Crystal & Case & Functional & Remark & Principal ²⁹Si hyperfine value (smallest in size) [MHz] & Principal ²⁹Si hyperfine value (middle in size) [MHz] & Principal ²⁹Si hyperfine value (largest in size) [MHz] \\
\hline
Si & substitutional Zn (Zn_Si), charge 0, spin 1, about C3v symmetry, nucleus: Si with 4 Si at 2.33 to 2.36 Å, 3.95 Å from the atom with the most spin, mean of 3 alike & HSE06 & the ground state is unsure; sensitive to the k-mesh; the isotropic part lacks core polarization & 1.85 & 3.65 & 4.50 \\